Computed values

[r2SCAN] O in hcp Ti at the symmetric tilt grain boundary with boundary plane (11-21) and rotation axis [1-100], most stable interstitial site, one solute atom per 0.74 nm² (remark: this method missed its lab check): E_seg vs. interstitial solute in bulk Ti (E_seg < 0: segregation favored) = 0.02 eV